At the DFT-r2SCAN level, KLuO2 in P63/mmc, No. 194 (at p = 10 GPa) shows a Hill shear modulus of 73.41 GPa, a Young's modulus E in the Hill approximation of 187.3 GPa, a stiffness matrix element C11 of 269.7 GPa, a stiffness matrix element C12 of 95.44 GPa and a stiffness matrix element C13 of 75.51 GPa.

According to DFT-PBEsol, Ag5Al3 in P3m1, No. 156 has a Hill shear modulus of 34.09 GPa, a Young's modulus E in the Hill approximation of 92.48 GPa, a stiffness matrix element C11 of 148.5 GPa, a stiffness matrix element C12 of 93.59 GPa, a stiffness matrix element C13 of 73.77 GPa and a stiffness matrix element C33 of 189.8 GPa.